Computed values

## In8Te2Se3S3, N_Se center (site 3 of 3) in a sheet, 1 in 6
r2SCAN meta-GGA results
remark: doubtful
conduction band minimum below the vacuum level: 5.04 eV